First-principles data

When the F-C pair (F_O–C_O) in corundum (Al₂O₃) (charge +1, spin 1, about C1 symmetry, nucleus: Al with 4 O at 1.80 to 1.91 Å, 1 F at 1.97 Å and 1 C at 2.09 Å, 2.09 Å from the atom with the most spin) is calculated with r²SCAN on HSE06 geometries (remark: the ground state is unsure; the isotropic part lacks core polarization), the ²⁷Al Fermi contact coupling A_iso is 42.5 MHz and the ²⁷Al anisotropic hyperfine constant b (A∥ = a + 2b) is 6.98 MHz. We ran PBEsol with a finer k-mesh on r²SCAN+rVV10 geometries on a (001)-oriented ferroelectric KNbO₃ film (P4mm) sandwiched between short-circuited ruthenium-terminated RuAl(001) electrodes (16 cation layers, NbO₂ below, KO above, CsCl-type RuAl lattice-matched to the film, abrupt interfaces, monodomain) (remark: not checked against measurements; the electrode is strained by up to 5.8%) and found that its [E(P↑) − E(P↓)]/A is 0.10 J m-2.